Simulation summary

bare Ru(0001) surface versus a methylated amorphous SiO2 surface used to model SiOCH, with 2.8 Si-CH3 and 1.4 OH per nm², initial uptake of tricarbonyl(trimethylenemethane)ruthenium after the inhibitor aniline (100 Pa; a full layer wherever it stays), precursor at 10 Pa by transition-state theory on r2SCAN+rVV10 (no better than guessing on published processes) (remark: this method missed its lab check on sticking probabilities; first steps on ideal surfaces, not a film's selectivity; one patch of a glass that a learned potential made; the slab may have a lower form; this approach missed its lab check on selectivity; uptake on Ru(0001) may be too high; uptake on SiOCH is rough) -> log10 of the relative uptake rate on Ru(0001) versus SiOCH at 150 °C 11.0